Calculated properties

substitutional N at the O site in low-density amorphous InGaZnO4 (ρ = 5.53 g/cm³) (charge 0, with N bonded to Ga at 1.85 Å, Ga at 1.87 Å, Ga at 1.88 Å) was studied in r2SCAN (remark: a learned potential made the glass), where its Bader charge of that N equals -1.24 e.